- Ba2Au4ZnGaIn2 (#21): PET-MAD-S 1.6 (machine-learned potential) energy of formation -0.6 eV/atom
- Rb6Au4BrCl (I4/mmm): r²SCAN energy of formation -0.9 eV/atom
- Cu2SOH2 (#31): MACE-MPA-0+D3(BJ) (machine-learned potential) (remark: doubtful: it relaxed to a cell whose proportions differ from the given one's by over 8%) energy of formation -0.4 eV/atom
- ScGe2SbSeS4 (#8): r²SCAN energy of formation -0.7 eV/atom
- CaYAg2Ga4 (#38): r²SCAN+SOC energy of formation -0.5 eV/atom
- Na2V2Br5Cl (Amm2): r²SCAN+rVV10 (remark: not the ground state) energy of formation -1.6 eV/atom
- MgSc2HfO6 (R-3): GGA-PBEsol energy of formation -3.4 eV/atom
- B2GaAl2N5 (I-4m2): GGA-PBEsol energy of formation -0.9 eV/atom
- Ga2PSb (#8): GGA-PBEsol energy of formation -0.2 eV/atom
- NbTi3Ge2 (#107): HSE energy of formation -0.6 eV/atom
- SrCaAgSb (#216): MACE-MPA-0 (machine-learned potential) energy of formation -0.7 eV/atom
- ZrNbCu2Si4 (#99): PET-OMAD-S (machine-learned potential) energy of formation -0.6 eV/atom
- K2YBiSe4 (#10): HSE energy of formation -1.4 eV/atom
- CaY2O4 (#63): MACE-MPA-0+D3(BJ) (machine-learned potential) energy of formation -3.6 eV/atom
- Zr5MoSi4 (P4/m): GGA-PBEsol energy of formation -0.9 eV/atom
- CaMgSb (#139): PET-OMAD-S (machine-learned potential) energy of formation -0.8 eV/atom